Simulation summary

single Ni adatom on monolayer MoS2 under 1.5% of biaxial tension
functional: transition-state theory on HSE06//r2SCAN+rVV10 with r2SCAN+rVV10's prefactor
remark: the same calculation in r2SCAN+rVV10 missed its lab check on barriers
adatom hop rate per path along the easy diffusion direction at 25 °C: 1.5 s⁻¹
adatom hop rate per path along the easy diffusion direction at 100 °C: 500 s⁻¹
adatom hop rate per path along the easy diffusion direction at 250 °C: 370000 s⁻¹
adatom hop rate per path along the easy diffusion direction at 400 °C: 1.4e+07 s⁻¹

Cl on graphene (one adsorbed atom)
functional: transition-state theory on PBEsol with r2SCAN+rVV10's prefactor
remark: the same calculation in r2SCAN+rVV10 missed its lab check on barriers; only a scale, as the barrier is under 3 kT
adatom hop rate per path along the easy diffusion direction at 25 °C: 4.8e+11 s⁻¹
adatom hop rate per path along the easy diffusion direction at 100 °C: 5.3e+11 s⁻¹
adatom hop rate per path along the easy diffusion direction at 250 °C: 5.9e+11 s⁻¹
adatom hop rate per path along the easy diffusion direction at 400 °C: 6.3e+11 s⁻¹

one adsorbed Ru atom on an Cu(110) substrate
functional: transition-state theory on r2SCAN+rVV10
remark: this method missed its lab check on barriers; the adatom is metastable, as it's lower once it enters or rearranges the surface
adatom hop rate per path along the easy diffusion direction at 25 °C: 11000 s⁻¹
adatom hop rate per path along the easy diffusion direction at 100 °C: 540000 s⁻¹
adatom hop rate per path along the easy diffusion direction at 250 °C: 4.4e+07 s⁻¹
adatom hop rate per path along the easy diffusion direction at 400 °C: 5.1e+08 s⁻¹

W self-adatom on W(110) with 25 at.% In in the outermost layer
functional: transition-state theory on PBEsol with r2SCAN+rVV10's prefactor
remark: not checked against measurements; the adatom is metastable, as it's lower once it enters or rearranges the surface; the added element's arrangement is assumed
adatom hop rate per path along the easy diffusion direction at 25 °C: 6.5e-33 s⁻¹
adatom hop rate per path along the easy diffusion direction at 100 °C: 7.1e-24 s⁻¹
adatom hop rate per path along the easy diffusion direction at 250 °C: 1.4e-13 s⁻¹
adatom hop rate per path along the easy diffusion direction at 400 °C: 7.3e-08 s⁻¹

adsorbed Au monomer on clean NiSi(010) (Miller indices referred to the Pnma cell with shortest edge b)
functional: transition-state theory on r2SCAN+rVV10
remark: this method missed its lab check on barriers; the thin slab distorts; the surface is metastable, as it has a lower form
adatom hop rate per path along the easy diffusion direction at 25 °C: 3.1e+09 s⁻¹
adatom hop rate per path along the easy diffusion direction at 100 °C: 1.1e+10 s⁻¹
adatom hop rate per path along the easy diffusion direction at 250 °C: 4.6e+10 s⁻¹

one adsorbed Ru atom on an Re(0001) substrate
functional: transition-state theory on PBEsol with r2SCAN+rVV10's prefactor
remark: the same calculation in r2SCAN+rVV10 missed its lab check on barriers
adatom hop rate per path along the easy diffusion direction at 25 °C: 1500 s⁻¹
adatom hop rate per path along the easy diffusion direction at 100 °C: 120000 s⁻¹
adatom hop rate per path along the easy diffusion direction at 250 °C: 1.7e+07 s⁻¹
adatom hop rate per path along the easy diffusion direction at 400 °C: 2.8e+08 s⁻¹

isolated Mo adatom on Mo(100)
functional: transition-state theory on RPBE with PBEsol's prefactor
remark: the same calculation in r2SCAN+rVV10 missed its lab check on barriers; probably depends on the cell's size
adatom hop rate per path along the easy diffusion direction at 25 °C: 3.5e-18 s⁻¹
adatom hop rate per path along the easy diffusion direction at 100 °C: 3.7e-12 s⁻¹
adatom hop rate per path along the easy diffusion direction at 250 °C: 2.7e-05 s⁻¹
adatom hop rate per path along the easy diffusion direction at 400 °C: 0.17 s⁻¹

single Cu adatom on bare rutile TiO2(110)
functional: transition-state theory on HSE06//r2SCAN+rVV10 with r2SCAN+rVV10's prefactor
remark: the same calculation in r2SCAN+rVV10 missed its lab check on barriers; the program warned about an electronic state; may depend on the cell and k-mesh; depends on the slab's thickness
adatom hop rate per path along the easy diffusion direction at 25 °C: 12000 s⁻¹
adatom hop rate per path along the easy diffusion direction at 100 °C: 570000 s⁻¹
adatom hop rate per path along the easy diffusion direction at 250 °C: 4.7e+07 s⁻¹
adatom hop rate per path along the easy diffusion direction at 400 °C: 5.5e+08 s⁻¹

a single Co adatom on bare MgO(100)
functional: transition-state theory on PBEsol
remark: the same calculation in r2SCAN+rVV10 missed its lab check on barriers; the prefactor is assumed, and may be tenfold off
adatom hop rate per path along the easy diffusion direction at 25 °C: 3700 s⁻¹
adatom hop rate per path along the easy diffusion direction at 100 °C: 330000 s⁻¹
adatom hop rate per path along the easy diffusion direction at 250 °C: 6e+07 s⁻¹
adatom hop rate per path along the easy diffusion direction at 400 °C: 1.1e+09 s⁻¹

a single Sn adatom on bare θ-TaN(0001), ending in Ta
functional: transition-state theory on RPBE with rev-vdW-DF2's prefactor
remark: the same calculation in r2SCAN+rVV10 missed its lab check on barriers; only a scale, as the barrier is under 3 kT
adatom hop rate per path along the easy diffusion direction at 400 °C: 1.3e+11 s⁻¹

a single Ru adatom on bare TiN(100)
functional: transition-state theory on r2SCAN+rVV10
remark: this method missed its lab check on barriers
adatom hop rate per path along the easy diffusion direction at 25 °C: 750000 s⁻¹
adatom hop rate per path along the easy diffusion direction at 100 °C: 1.4e+07 s⁻¹
adatom hop rate per path along the easy diffusion direction at 250 °C: 4.1e+08 s⁻¹
adatom hop rate per path along the easy diffusion direction at 400 °C: 2.6e+09 s⁻¹

isolated Cu adatom on Ru(0001) with 25% Ni in the top layer
functional: transition-state theory on PBEsol with r2SCAN+rVV10's prefactor
remark: not checked against measurements; the added element's arrangement is assumed
adatom hop rate per path along the easy diffusion direction at 25 °C: 6.4e+09 s⁻¹
adatom hop rate per path along the easy diffusion direction at 100 °C: 2e+10 s⁻¹
adatom hop rate per path along the easy diffusion direction at 250 °C: 7.7e+10 s⁻¹

a single Al adatom on Al(111) with Ge in a quarter of its top layer
functional: transition-state theory on PBEsol with r2SCAN+rVV10's prefactor
remark: not checked against measurements; the added element's arrangement is assumed; only a scale, as the barrier is under 3 kT
adatom hop rate per path along the easy diffusion direction at 100 °C: 2.4e+11 s⁻¹
adatom hop rate per path along the easy diffusion direction at 250 °C: 5.3e+11 s⁻¹
adatom hop rate per path along the easy diffusion direction at 400 °C: 8.2e+11 s⁻¹

a single Fe adatom on Co(0001)
functional: transition-state theory on r2SCAN+rVV10 with RPBE's prefactor
remark: this method missed its lab check on barriers
adatom hop rate per path along the easy diffusion direction at 25 °C: 3.7e+10 s⁻¹
adatom hop rate per path along the easy diffusion direction at 100 °C: 8.6e+10 s⁻¹

one adsorbed Rh atom on an Ir(111) substrate
functional: transition-state theory on RPBE with r2SCAN+rVV10's prefactor
remark: the same calculation in r2SCAN+rVV10 missed its lab check on barriers
adatom hop rate per path along the easy diffusion direction at 25 °C: 4.9e+08 s⁻¹
adatom hop rate per path along the easy diffusion direction at 100 °C: 2.7e+09 s⁻¹
adatom hop rate per path along the easy diffusion direction at 250 °C: 1.9e+10 s⁻¹
adatom hop rate per path along the easy diffusion direction at 400 °C: 5.7e+10 s⁻¹

a single Co adatom on bare TiC(100)
functional: transition-state theory on RPBE with r2SCAN+rVV10's prefactor
remark: the same calculation in r2SCAN+rVV10 missed its lab check on barriers
adatom hop rate per path along the easy diffusion direction at 25 °C: 5.3e+08 s⁻¹
adatom hop rate per path along the easy diffusion direction at 100 °C: 3.3e+09 s⁻¹
adatom hop rate per path along the easy diffusion direction at 250 °C: 2.6e+10 s⁻¹
adatom hop rate per path along the easy diffusion direction at 400 °C: 8.2e+10 s⁻¹

one adsorbed Ir atom on an Ta(110) substrate
functional: transition-state theory on PBEsol with r2SCAN+rVV10's prefactor
remark: the same calculation in r2SCAN+rVV10 missed its lab check on barriers
adatom hop rate per path along the easy diffusion direction at 25 °C: 0.065 s⁻¹
adatom hop rate per path along the easy diffusion direction at 100 °C: 30 s⁻¹
adatom hop rate per path along the easy diffusion direction at 250 °C: 33000 s⁻¹
adatom hop rate per path along the easy diffusion direction at 400 °C: 1.6e+06 s⁻¹

Ti/W2N(001) (single adatom, clean surface, tetragonal β-Mo2N structure type)
functional: transition-state theory on r2SCAN+rVV10 with rev-vdW-DF2's prefactor
remark: this method missed its lab check on barriers; the adatom is metastable, as it's lower once it enters or rearranges the surface; the slab's magnetism may be an artefact; the surface is metastable, as it has a lower form
adatom hop rate per path along the easy diffusion direction at 25 °C: 9e-05 s⁻¹
adatom hop rate per path along the easy diffusion direction at 100 °C: 0.18 s⁻¹
adatom hop rate per path along the easy diffusion direction at 250 °C: 1000 s⁻¹
adatom hop rate per path along the easy diffusion direction at 400 °C: 130000 s⁻¹

Rh self-adatom on Rh(111) with 25 at.% Cr in the outermost layer
functional: transition-state theory on PBEsol
remark: not checked against measurements; the added element's arrangement is assumed
adatom hop rate per path along the easy diffusion direction at 25 °C: 0.041 s⁻¹
adatom hop rate per path along the easy diffusion direction at 100 °C: 23 s⁻¹
adatom hop rate per path along the easy diffusion direction at 250 °C: 32000 s⁻¹
adatom hop rate per path along the easy diffusion direction at 400 °C: 1.8e+06 s⁻¹

one adsorbed Mo atom on an V(110) substrate
functional: transition-state theory on RPBE with PBEsol's prefactor
remark: the same calculation in r2SCAN+rVV10 missed its lab check on barriers; the slab's magnetism may be an artefact
adatom hop rate per path along the easy diffusion direction at 25 °C: 1.8e+08 s⁻¹
adatom hop rate per path along the easy diffusion direction at 100 °C: 1.1e+09 s⁻¹
adatom hop rate per path along the easy diffusion direction at 250 °C: 9.5e+09 s⁻¹
adatom hop rate per path along the easy diffusion direction at 400 °C: 3.1e+10 s⁻¹

a single Cu adatom on Pt(111)
functional: transition-state theory on r2SCAN+rVV10
remark: this method missed its lab check on barriers; the program warned about an electronic state
adatom hop rate per path along the easy diffusion direction at 25 °C: 1.2e+09 s⁻¹
adatom hop rate per path along the easy diffusion direction at 100 °C: 5.6e+09 s⁻¹
adatom hop rate per path along the easy diffusion direction at 250 °C: 3.3e+10 s⁻¹
adatom hop rate per path along the easy diffusion direction at 400 °C: 8.6e+10 s⁻¹

a single C adatom on bare AlN(10-10)
functional: transition-state theory on rev-vdW-DF2 with r2SCAN+rVV10's prefactor
remark: the same calculation in r2SCAN+rVV10 missed its lab check on barriers; the program warned about an electronic state
adatom hop rate per path along the easy diffusion direction at 25 °C: 1.5e-21 s⁻¹
adatom hop rate per path along the easy diffusion direction at 100 °C: 9.5e-15 s⁻¹
adatom hop rate per path along the easy diffusion direction at 250 °C: 5.7e-07 s⁻¹
adatom hop rate per path along the easy diffusion direction at 400 °C: 0.012 s⁻¹

one adsorbed Rh atom on an Ti(0001) substrate
functional: transition-state theory on RPBE with PBEsol's prefactor
remark: the same calculation in r2SCAN+rVV10 missed its lab check on barriers
adatom hop rate per path along the easy diffusion direction at 25 °C: 8.7e+07 s⁻¹
adatom hop rate per path along the easy diffusion direction at 100 °C: 6.9e+08 s⁻¹
adatom hop rate per path along the easy diffusion direction at 250 °C: 7.2e+09 s⁻¹
adatom hop rate per path along the easy diffusion direction at 400 °C: 2.7e+10 s⁻¹

a single Ta adatom on bare Si(100), with buckled dimers (p(2×2))
functional: transition-state theory on HSE06//r2SCAN+rVV10 with r2SCAN+rVV10's prefactor
remark: the same calculation in r2SCAN+rVV10 missed its lab check on barriers
adatom hop rate per path along the easy diffusion direction at 25 °C: 4e-23 s⁻¹
adatom hop rate per path along the easy diffusion direction at 100 °C: 4.5e-16 s⁻¹
adatom hop rate per path along the easy diffusion direction at 250 °C: 5e-08 s⁻¹
adatom hop rate per path along the easy diffusion direction at 400 °C: 0.0014 s⁻¹

isolated Ni adatom on Ni(111)
functional: transition-state theory on r2SCAN+rVV10 with RPBE's prefactor
remark: this method missed its lab check on barriers; only a scale, as the barrier is under 3 kT
adatom hop rate per path along the easy diffusion direction at 100 °C: 1.2e+11 s⁻¹
adatom hop rate per path along the easy diffusion direction at 250 °C: 2.7e+11 s⁻¹
adatom hop rate per path along the easy diffusion direction at 400 °C: 4.4e+11 s⁻¹

a single Ti adatom on Ag(111)
functional: transition-state theory on r2SCAN+rVV10
remark: this method missed its lab check on barriers; only a scale, as the barrier is under 3 kT
adatom hop rate per path along the easy diffusion direction at 25 °C: 6.3e+11 s⁻¹
adatom hop rate per path along the easy diffusion direction at 100 °C: 7.7e+11 s⁻¹
adatom hop rate per path along the easy diffusion direction at 250 °C: 9.7e+11 s⁻¹
adatom hop rate per path along the easy diffusion direction at 400 °C: 1.1e+12 s⁻¹